## AlGeO3 (P-31m)
HSE06 results
calculated energy band gap: 5.04 eV

## CdHgTe2 (P-4m2), 1 + 1 superlattice
Stillinger-Weber (force field) results
volume: 33.8 Å³ per atom

## Cd4LaY (F-43m), on the lattice of Mg4LaY
mBEEF results
mean density of states in a window of roughly ±0.2 eV centred on E_F: 0.740 states/eV per atom

## RhIr4Al5 (P4/mmm)
HSE06 results
calculated energy band gap: 0.00 eV

## Zr2Al (I4/mcm), [100] axis strained uniaxially by +4.5%
rSCAN results
mean density of states in a window of roughly ±0.2 eV centred on E_F: 1.126 states/eV per atom

## TiAlC2 (P4/mmm)
PET-OMAD-S (machine-learned potential) results
remark: without LO-TO splitting
highest Γ-point phonon frequency: 657 cm^-1

## CaAl2S4 (P-42m)
LDA results
remark: without LO-TO splitting
highest Γ-point phonon frequency: 499 cm^-1

## HfNbAg (P4/nmm)
HSE03 results
volume: 19.0 Å³ per atom